Calculated properties

YScW2N6 in C2/c by r²SCAN -> effective electron mass at 6° to the [10$\bar{1}$] direction 0.76 mₑ, electron effective mass m$_e$* at 28° from the (001) normal 1.6 mₑ, electron mass parallel to the b-axis 3.0 mₑ
Ge$_2$NbO$_8$Y in I$\bar{4}$m2, No. 119 by r²SCAN -> ab-plane effective electron mass 2.4 mₑ, c-axis electron effective mass 5.1 mₑ